Simulation summary

When Ta3SbS8 [P6_3mc] is calculated with r2SCAN, the interband ε2 (3 eV) is 7.7 and the interband ε2 (5 eV) is 7.5.

We ran r2SCAN on Li4Pu3ZrSe8 [R-3m] and found that its formation energy is -1.69 eV per atom.

When Mn3O2F4 [Pmn2_1] is calculated with r2SCAN+U, the effective density of valence states at 300 K is 4.4e+20 per cm³, the distance to the next valence band of its spin is 0.00 eV and the distance to the valence top of the other spin is 1.71 eV.

We ran r2SCAN on CuMnNpS4 [Imma] and found that its formation energy is -1.16 eV per atom.

We ran r2SCAN on MoNi3Zn2 [P4/mmm] and found that its plasma frequency is 5.01 eV, its rms Fermi velocity is 4.64 ×10⁵ m/s, its resistivity times mean free path is 10.1 ×10⁻¹⁶ Ω m², its lowest plasma frequency is 4.65 eV, its highest plasma frequency is 5.17 eV and its resistivity times mean free path along best axis is 9.41 ×10⁻¹⁶ Ω m².

We ran r2SCAN on BaIr3Ge2 [P6/mmm] and found that its mean Bader basin volume (Ba) is 22.3 Å³, its mean Bader basin volume (Ir) is 20.5 Å³ and its mean Bader basin volume (Ge) is 13.3 Å³.

When V2Pd8Cu [C2/m] is calculated with r2SCAN, the plasma frequency is 3.26 eV, the rms Fermi velocity is 2.80 ×10⁵ m/s, the resistivity times mean free path is 15.1 ×10⁻¹⁶ Ω m², the lowest plasma frequency is 3.03 eV, the highest plasma frequency is 3.61 eV and the resistivity times mean free path along best axis is 13.0 ×10⁻¹⁶ Ω m².

We ran r2SCAN on La4Zr3O12 [P-1] and found that its electrons per atom (filled shells, La 5d) is 1.1, its band centre from the valence band top (filled shells, La 5d) is -2.17 eV, its electrons per atom (filled shells, La 4f) is 0.2, its band centre from the valence band top (filled shells, La 4f) is -1.15 eV, its electrons per atom (filled shells, Zr 4d) is 1.7 and its band centre from the valence band top (filled shells, Zr 4d) is -2.56 eV.

When NaPb2BiBr8 [P2/m] is calculated with r2SCAN+rVV10, the formation energy is -1.06 eV per atom.

When Sr3CaHf4O12 [Pm] is calculated with HSE06, the calculated least direct gap is 5.91 eV, the calculated band gap with spin-orbit coupling is 5.81 eV and the calculated least direct gap with spin-orbit coupling is 5.81 eV.

When Pt12In3Sb [P4/mmm] is calculated with r2SCAN, the states at the Fermi level per eV per atom of its element (Pt 5d) is 0.65, the states at the Fermi level per eV per atom of its element (In 5s) is 0.12, the states at the Fermi level per eV per atom of its element (In 5p) is 0.057, the states at the Fermi level per eV per atom of its element (Sb 5s) is 0.008 and the states at the Fermi level per eV per atom of its element (Sb 5p) is 0.061.

We ran r2SCAN on WMo [Fd-3m] and found that its interband ε2 (3 eV) is 24 and its interband ε2 (5 eV) is 27.

When BaLa2Te3 [Immm] is calculated with r2SCAN+rVV10, the states at the Fermi level is 0.52 per eV per atom.

When La2Pt3Si5 [Ibam] is calculated with r2SCAN, the nearest neighbours (Pt–Si) is 2.46 Å and the nearest neighbours (La–Si) is 3.10 Å.

We ran r2SCAN on FeNiAs6 [C2/m] and found that its electrons per atom (filled shells, As 4p) is 3.4 and its band centre from the Fermi level (filled shells, As 4p) is -3.73 eV.

When Sr2CoPdIn4 [Amm2] is calculated with r2SCAN, the volume is 24.7 Å³ per atom.

We ran r2SCAN on V3Cr2Rh [P4/mmm] and found that its mean spins with what they induce (Cr) is 1.59 μB.

We ran r2SCAN on Mg3Ag3Sn [P63/m] and found that its states at the Fermi level per eV per atom of its element (Ag 4d) is 0.031, its states at the Fermi level per eV per atom of its element (Sn 5s) is 0.061 and its states at the Fermi level per eV per atom of its element (Sn 5p) is 0.35.

We ran r2SCAN on ZrBe5 [P6/mmm] and found that its mean Bader charge (Zr) is 1.38 e and its mean Bader charge (Be) is -0.28 e.

When Sc3CBi [Pm-3m] is calculated with r2SCAN, the field gradient Vzz (Sc) is -11.7 ×10²¹ V/m², the field gradient's asymmetry (Sc) is 0.00, the quadrupole coupling size (Sc) is 62.2 MHz, the highest NQR line (Sc) is 13.3 MHz, the field gradient Vzz (C) is 0.00 ×10²¹ V/m² and the field gradient Vzz (Bi) is 0.00 ×10²¹ V/m².

We ran r2SCAN on La8Zn2In [C2/m] and found that its mean Bader basin volume (La) is 30.7 Å³, its mean Bader basin volume (Zn) is 30.9 Å³ and its mean Bader basin volume (In) is 41.8 Å³.

When LiTl(BF4)2 [R-3] is calculated with r2SCAN, the calculated least direct gap is 6.90 eV and the calculated band gap with spin-orbit coupling is 6.06 eV.

We ran r2SCAN+rVV10 on MgHgSe2 [Pmn2_1] and found that its bulk over shear modulus is 3.50, its longitudinal sound speed is 3.49 km/s, its transverse sound speed is 1.59 km/s, its mean sound speed is 1.79 km/s, its Debye temperature is 177 K and its minimum lattice thermal conductivity is 0.41 W/(m K).

When Mg4NiAg [P4/mmm] is calculated with r2SCAN, the colour CIELAB (L*) is 86, the colour CIELAB (a*) is 0.00, the colour CIELAB (b*) is -4 and the colour CIELAB (C*) is 4.

We ran r2SCAN on Y4Ni4Bi3Sb5 [P-4m2] and found that its electrons per atom (filled shells, Bi 6p) is 3.3, its band centre from the Fermi level (filled shells, Bi 6p) is -2.93 eV, its electrons per atom (filled shells, Sb 5s) is 1.6, its band centre from the Fermi level (filled shells, Sb 5s) is -9.93 eV, its electrons per atom (filled shells, Sb 5p) is 3.7 and its band centre from the Fermi level (filled shells, Sb 5p) is -3.46 eV.

When Y3Au4Al2 [C2/m] is calculated with r2SCAN, the interband ε2 (0.5 eV) is 63, the interband ε2 (0.75 eV) is 47, the interband ε2 (1 eV) is 37, the interband ε2 (1.25 eV) is 26, the interband ε2 (1.5 eV) is 22 and the interband ε2 (2 eV) is 14.

When Rb2LuScS4 [P-3m1] is calculated with r2SCAN+rVV10, the energy above hull is 4 meV/atom, the cohesive energy is 4.92 eV/atom and the density is 4.34 g/cm³.

We ran r2SCAN on Fe3PtAl4 [P4/mmm] and found that its elastic constant (C11) is 287 GPa, its elastic constant (C12) is 26.8 GPa, its elastic constant (C13) is 96.7 GPa, its elastic constant (C33) is 226 GPa, its elastic constant (C44) is 115 GPa and its elastic constant (C66) is 48.0 GPa.

We ran r2SCAN+rVV10 shifted to the HSE06 gap on Cs2CeBr2Cl4 [I4/mmm] and found that its refractive index at long wavelengths is 1.82, its electronic permittivity is 3.32, its refractive index at 589 nm is 1.89, its birefringence at long wavelengths is 0.055, its birefringence at 589 nm is 0.083 and its Abbe number is 13.

We ran r2SCAN on Cs2RbVO4 [P2_1/m] and found that its hole mass (along b) is 17 m_e and its hole mass (at 12° from the normal to the ab plane) is 26 m_e.

When Ti4RhCu [P4/mmm] is calculated with r2SCAN, the nearest neighbours (Ti–Rh) is 2.67 Å and the nearest neighbours (Ti–Cu) is 2.69 Å.

When NbPd15Sn4 [P4/mmm] is calculated with r2SCAN, the mean interband ε2 from 800 to 2500 nm is 49.